DFT results

MACE-MPA-0 (machine-learned potential) run on MgLaLuO4 (I4mm) finished: lowest optical phonon at the zone centre (negative if imaginary) = -125.0 cm⁻¹